First-principles data

crystal & system & method & remark & result \\
\hline
gallium zinc oxide (amorphous, 2 Ga per 1 Zn) & Zn atom (neighbours O at 1.83, 1.93 and 1.95 Å; nearest metal Zn at 2.93 Å; 2.17 Å from the defect) at an O vacancy (charge +2; the missing O was bonded to 2 Ga and 1 Zn; nearest metals Zn at 2.2 Å, Ga at 2.9 Å, Ga at 3.4 Å, Ga at 3.4 Å and Zn at 3.4 Å) & HSE06 on r²SCAN geometries & such values missed their lab check; a learned potential made the glass; includes a lasting rearrangement of the glass & electric quadrupole interaction constant C_Q(⁶⁷Zn) 53.6 MHz; quadrupolar asymmetry 0.33 \\
indium zinc oxide (amorphous, 1 In per 1 Zn) & Zn atom (bonded to 4 O; 3.58 Å from the defect) at an O vacancy (charge +2; the missing O was bonded to 1 In and 2 Zn; nearest metals Zn at 2.0 Å, In at 2.1 Å, Zn at 2.4 Å, Zn at 3.4 Å and Zn at 3.4 Å) & HSE06 on r²SCAN geometries & such values missed their lab check; a learned potential made the glass; includes a lasting rearrangement of the glass & electric quadrupole interaction constant C_Q(⁶⁷Zn) 22.6 MHz \\
amorphous Ga-Zn oxide (Ga:Zn = 1:5) & Zn atom (bonded to 4 O; 2.37 Å from the defect) at an O vacancy holding two H (charge +2; as one H on metal and a hydroxyl; the missing O was bonded to 2 Ga and 1 Zn; nearest metals Ga at 1.7 Å, Zn at 2.0 Å, Ga at 2.9 Å, Zn at 3.0 Å and Ga at 3.3 Å) & LAK on r²SCAN geometries & such values missed their lab check; a learned potential made the glass & electric quadrupole interaction constant C_Q(⁶⁷Zn) -27.5 MHz \\
amorphous In-Ga-Zn-O (In:Ga:Zn = 2:1:3) & Zn atom (bonded to 4 O at 1.83 to 2.25 Å), sample 7, generated by quenching, no defect introduced & r²SCAN with semicore states & such values missed their lab check; a learned potential made the glass & electric quadrupole interaction constant C_Q(⁶⁷Zn) -34.0 MHz \\
amorphous Ga-Zn oxide (Ga:Zn = 1:1) & Zn atom (bonded to 4 O; 3.65 Å from the defect) at interstitial H (charge -1; as H on metal; nearest metals Zn at 1.6 Å, Zn at 1.8 Å, Ga at 2.9 Å, Zn at 3.2 Å and Zn at 3.3 Å) & r2SCAN & such values missed their lab check; a learned potential made the glass; usually not the lowest form at this charge & electric quadrupole interaction constant C_Q(⁶⁷Zn) 20.3 MHz; quadrupolar asymmetry 0.33 \\
gallium zinc oxide (amorphous, 1 Ga per 2 Zn) & Zn atom (neighbours O at 1.94, 2.03, 2.04 and 2.47 Å; H at 1.60 Å; nearest metal Zn at 2.92 Å; 1.6 Å from the defect) at interstitial H (charge -1; as H on metal; nearest metals Zn at 1.6 Å, Zn at 2.0 Å, Zn at 2.4 Å, Ga at 2.5 Å and Ga at 2.9 Å) & HSE06 on r²SCAN geometries & such values missed their lab check; a learned potential made the glass; usually not the lowest form at this charge; includes a lasting rearrangement of the glass & electric quadrupole interaction constant C_Q(⁶⁷Zn) 24.8 MHz; quadrupolar asymmetry 0.78 \\
amorphous In-Zn oxide (In:Zn = 1:2) & Zn atom (bonded to 4 O; 3.93 Å from the defect) at an O vacancy with two H 4.1 and 4.2 Å away (charge 0; as two H on metals; the missing O was bonded to 4 In; the metals nearest to the vacant site are In at 2.3 Å, In at 2.6 Å, In at 2.6 Å, In at 2.8 Å and Zn at 3.0 Å) & HSE06 on r²SCAN geometries & such values missed their lab check; a learned potential made the glass & electric quadrupole interaction constant C_Q(⁶⁷Zn) 23.0 MHz \\
amorphous In-Ga-Zn-O (In:Ga:Zn = 1:4:1) & Zn atom (bonded to 4 O at 1.92 to 2.00 Å), sample 5, generated by quenching, no defect introduced & LAK on r²SCAN geometries & such values missed their lab check; a learned potential made the glass & electric quadrupole interaction constant C_Q(⁶⁷Zn) 12.9 MHz \\
amorphous In-Ga-Zn oxide (In:Ga:Zn = 5:1:3) & Zn atom (bonded to 4 O; 3.91 Å from the defect) at an O vacancy (charge +2; the missing O was bonded to 3 In and 1 Zn; nearest metals Zn at 2.1 Å, In at 2.5 Å, In at 2.6 Å, In at 2.8 Å and Zn at 3.1 Å) & HSE06 on r²SCAN geometries & such values missed their lab check; a learned potential made the glass; includes a lasting rearrangement of the glass & electric quadrupole interaction constant C_Q(⁶⁷Zn) -22.9 MHz \\
amorphous In-Ga-Zn-O (In:Ga:Zn = 2:1:2) & Zn atom (bonded to 4 O; 2.92 Å from the defect) at an O vacancy (charge 0; the missing O was bonded to 2 In and 1 Zn; nearest metals In at 1.7 Å, In at 1.9 Å, Zn at 2.0 Å, Zn at 2.9 Å and Ga at 3.6 Å) & HSE06 on r²SCAN geometries & such values missed their lab check; a learned potential made the glass & electric quadrupole interaction constant C_Q(⁶⁷Zn) 14.9 MHz \\
amorphous In-Ga-Zn-O (In:Ga:Zn = 1:3:6) & Zn atom (bonded to 4 O at 1.94 to 2.04 Å) (the lower in coupling of 2 such), sample 6, generated by quenching, no defect introduced & LAK on r²SCAN geometries & such values missed their lab check; a learned potential made the glass & electric quadrupole interaction constant C_Q(⁶⁷Zn) -9.0 MHz \\
indium zinc oxide (amorphous, 1 In per 5 Zn) & Zn atom (bonded to 4 O at 1.96 to 2.04 Å) (the lower in coupling of 2 such), sample 6, generated by quenching, no defect introduced & LAK on r²SCAN geometries & such values missed their lab check; a learned potential made the glass; the sign means little, as η is near 1 & electric quadrupole interaction constant C_Q(⁶⁷Zn) 15.0 MHz \\
indium zinc oxide (amorphous, 2 In per 1 Zn) & Zn atom (neighbours O at 1.84, 1.88 and 1.92 Å; nearest metal Zn at 2.71 Å; 2.68 Å from the defect) at an O vacancy (charge +2; the missing O was bonded to 1 In and 3 Zn; nearest metals Zn at 1.8 Å, Zn at 2.0 Å, In at 2.7 Å, Zn at 2.7 Å and In at 3.3 Å) & HSE06 on r²SCAN geometries & such values missed their lab check; a learned potential made the glass & electric quadrupole interaction constant C_Q(⁶⁷Zn) 53.6 MHz; quadrupolar asymmetry 0.41 \\
amorphous In-Ga-Zn-O (In:Ga:Zn = 1:2:1) & Zn atom (bonded to 4 O; to 5 O without the defect; 2.98 Å from the defect) at interstitial H (charge -1; as a hydroxyl; nearest metals Ga at 2.3 Å, Ga at 2.3 Å, Zn at 2.8 Å, Zn at 3.0 Å and In at 3.0 Å) & r2SCAN & such values missed their lab check; a learned potential made the glass; metals trap two of the electrons, and in HSE06 such forms are almost never as stable as charge +1; includes a lasting rearrangement of the glass & electric quadrupole interaction constant C_Q(⁶⁷Zn) 16.5 MHz; quadrupolar asymmetry 0.70 \\
gallium zinc oxide (amorphous, 5 Ga per 1 Zn) & Zn atom (bonded to 4 O; to 5 O without the defect; 2.23 Å from the defect) at an O vacancy holding one H (charge -1; as H on metal; the missing O was bonded to 2 Ga and 2 Zn; nearest metals Zn at 1.6 Å, Ga at 1.8 Å, Ga at 2.1 Å, Zn at 2.2 Å and Ga at 3.2 Å) & HSE06 on r²SCAN geometries & such values missed their lab check; a learned potential made the glass; metals trap two of the electrons & electric quadrupole interaction constant C_Q(⁶⁷Zn) -20.9 MHz \\
amorphous In-Ga-Zn-O (In:Ga:Zn = 1:1:2) & Zn atom (bonded to 4 O; 3.60 Å from the defect) at an O vacancy (charge +2; the missing O was bonded to 1 Ga and 3 Zn; nearest metals Zn at 2.1 Å, Zn at 2.3 Å, Ga at 2.9 Å, Zn at 2.9 Å and Zn at 3.4 Å) & r2SCAN & such values missed their lab check; a learned potential made the glass & electric quadrupole interaction constant C_Q(⁶⁷Zn) 24.5 MHz; quadrupolar asymmetry 0.08 \\
InGaZnO$_4$ in the amorphous phase & Zn atom (bonded to 4 O; to 5 O without the defect; 2.38 Å from the defect) at an O vacancy with one H 3.5 Å away (charge -1; as H on metal; the missing O was bonded to 3 In and 1 Zn; the metals nearest to the vacant site are Zn at 1.5 Å, Zn at 1.7 Å, Zn at 1.8 Å, Zn at 2.4 Å and Zn at 3.2 Å) & LAK on r²SCAN geometries & such values missed their lab check; a learned potential made the glass; metals trap two of the electrons, and in HSE06 such forms are almost never as stable as charge +1; includes a lasting rearrangement of the glass & electric quadrupole interaction constant C_Q(⁶⁷Zn) 27.3 MHz \\
amorphous In-Zn oxide (In:Zn = 1:3) & Zn atom (bonded to 4 O at 1.95 to 2.01 Å), defect-free, quenched sample 7 & LAK on r²SCAN geometries & such values missed their lab check; a learned potential made the glass; the sign means little, as η is near 1 & electric quadrupole interaction constant C_Q(⁶⁷Zn) -12.3 MHz \\
amorphous In-Ga-Zn-O (In:Ga:Zn = 2:1:1) & Zn atom (bonded to 4 O; 2.53 Å from the defect) at interstitial H (charge +1; as a hydroxyl; nearest metals Zn at 2.5 Å, In at 2.6 Å, Zn at 2.7 Å, Ga at 2.9 Å and Zn at 2.9 Å) & HSE06 on r²SCAN geometries & such values missed their lab check; a learned potential made the glass; includes a lasting rearrangement of the glass & electric quadrupole interaction constant C_Q(⁶⁷Zn) 22.6 MHz \\
amorphous In-Ga-Zn-O (In:Ga:Zn = 10:1:1) & Zn atom (bonded to 4 O at 1.95 to 2.12 Å), sample 5, generated by quenching, no defect introduced & r²SCAN with semicore states & such values missed their lab check; a learned potential made the glass & electric quadrupole interaction constant C_Q(⁶⁷Zn) -25.7 MHz \\
amorphous In-Ga-Zn-O (In:Ga:Zn = 3:2:1) & Zn atom (bonded to 4 O at 1.92 to 2.14 Å), sample 3, generated by quenching, no defect introduced & LAK on r²SCAN geometries & such values missed their lab check; a learned potential made the glass & electric quadrupole interaction constant C_Q(⁶⁷Zn) 25.1 MHz \\
amorphous In-Ga-Zn oxide (In:Ga:Zn = 5:1:6) & Zn atom (bonded to 3 O and 1 H; to 4 O without the defect; 1.75 Å from the defect) at an O vacancy holding one H (charge +1; as H on metal; the missing O was bonded to 4 Zn; nearest metals Zn at 1.9 Å, Zn at 1.9 Å, Zn at 1.9 Å, Zn at 2.2 Å and Ga at 3.4 Å) & HSE06 on r²SCAN geometries & such values missed their lab check; a learned potential made the glass & electric quadrupole interaction constant C_Q(⁶⁷Zn) -22.1 MHz \\
amorphous In-Ga-Zn oxide (In:Ga:Zn = 4:2:3) & Zn atom (bonded to 3 O and 1 H; to 4 O without the defect; 1.84 Å from the defect) at an O vacancy holding two H (charge 0; as two H on metals; the missing O was bonded to 1 In, 1 Ga and 2 Zn; nearest metals Ga at 1.6 Å, Zn at 1.9 Å, In at 2.5 Å, Zn at 2.7 Å and Zn at 3.4 Å) & HSE06 on r²SCAN geometries & such values missed their lab check; a learned potential made the glass & electric quadrupole interaction constant C_Q(⁶⁷Zn) -24.5 MHz \\
amorphous In-Ga-Zn-O (In:Ga:Zn = 2:3:1) & Zn atom (bonded to 4 O; 2.74 Å from the defect) at an O vacancy holding one H (charge -1; as H on metal; the missing O was bonded to 1 In, 2 Ga and 1 Zn; nearest metals In at 1.6 Å, Ga at 2.0 Å, Ga at 2.1 Å, Zn at 2.7 Å and Ga at 3.5 Å) & r2SCAN & such values missed their lab check; a learned potential made the glass; it may ionize in a larger cell; metals trap two of the electrons, and in HSE06 such forms are almost never as stable as charge +1 & electric quadrupole interaction constant C_Q(⁶⁷Zn) 47.3 MHz; quadrupolar asymmetry 0.51 \\
indium zinc oxide (amorphous, 5 In per 1 Zn) & Zn atom (bonded to 3 O; to 4 O without the defect; 2.30 Å from the defect) at interstitial H (charge -1; as a hydroxyl; nearest metals Zn at 2.3 Å, Zn at 2.6 Å, In at 2.7 Å, In at 2.7 Å and In at 3.0 Å) & HSE06 on r²SCAN geometries & such values missed their lab check; a learned potential made the glass; it may ionize in a larger cell; metals trap two of the electrons, and in HSE06 such forms are almost never as stable as charge +1; includes a lasting rearrangement of the glass & electric quadrupole interaction constant C_Q(⁶⁷Zn) 22.7 MHz \\